{"compound": "low-quartz SiO2(0001) with 9.7 geminal silanol groups per square nanometre", "system": "recoil ejection of Si(OH)2 from the surface, outward normal recoil of the entire Si(OH)2 group, E = 17.04 eV (2 Si-O bonds to the substrate, Si depth 1.00 Å from the topmost atom), 1.44 nm² lateral cell, 0 K, 1 trajectory, ejected fragment = kicked atoms + ligands carried along − any that split off", "method": "r²SCAN molecular dynamics", "remark": "may be off, as the trajectory didn't conserve energy well", "out-of-plane kinetic energy of the departing fragment at 183.05 fs [eV]": 0.27, "out-of-plane kinetic energy of the departing fragment at 254.7 fs [eV]": 0.30, "out-of-plane kinetic energy of the departing fragment at 310.47 fs [eV]": 0.11}
{"compound": "pristine Al(110) after an uptake of 4.4 O atoms nm⁻²", "system": "recoil ejection of AlO from the surface, outward normal recoil on the AlO moiety as a whole, bridging ligands shared with neighbours included, surface coordination 1 Al-Al/3 Al-O/1 O-Al, Al 0.94 Å down from the highest atom, 0.90 nm² surface cell, 0 K, 11.85 eV, one trajectory, ejecta defined as the kicked atoms with ligands still bound, less any that have separated", "method": "r²SCAN molecular dynamics", "out-of-plane kinetic energy of the departing fragment at 7.54 fs [eV]": 10.09, "out-of-plane kinetic energy of the departing fragment at 16.08 fs [eV]": 6.93, "out-of-plane kinetic energy of the departing fragment at 26.17 fs [eV]": 4.04, "out-of-plane kinetic energy of the departing fragment at 40.06 fs [eV]": 1.85, "out-of-plane kinetic energy of the departing fragment at 62.56 fs [eV]": 0.50, "out-of-plane kinetic energy of the departing fragment at 83.57 fs [eV]": 1.44}
{"compound": "m-HfO2(-111) surface, modified from bare by replacing O with 2 F (0.8 nm⁻²)", "system": "recoil ejection of HfF from the surface, single trajectory, E_recoil = 19.28 eV, HfF with its bridging ligands kicked collectively along the outward normal, 5 Hf–O + 1 Hf–F + 1 F–Hf bonds to the surface, Hf depth 1.23 Å below the top atom, cell area 1.31 nm², 0 K, leaving fragment = kicked atoms + ligands still attached − any lost", "method": "r²SCAN molecular dynamics", "remark": "may be off, as the trajectory didn't conserve energy well", "out-of-plane kinetic energy of the departing fragment at 13.57 fs [eV]": 16.95, "out-of-plane kinetic energy of the departing fragment at 24.88 fs [eV]": 13.95, "out-of-plane kinetic energy of the departing fragment at 39.9 fs [eV]": 10.35, "out-of-plane kinetic energy of the departing fragment at 56.87 fs [eV]": 6.98, "out-of-plane kinetic energy of the departing fragment at 79.72 fs [eV]": 3.56, "out-of-plane kinetic energy of the departing fragment at 109.13 fs [eV]": 2.34}